Task: estimate the DFT-r2SCAN result for an In atom (bonded to 4 O at 2.00 to 2.14 Å) in amorphous InGaZnO4 of low density (5.24 g/cm³) (defect-free, quenched sample 7) (remark: such values missed their lab check, which had only other elements; a learned potential made the glass).
Answer: QCC C_Q for In-115 286 MHz and asymmetry parameter η of the electric field gradient tensor 0.62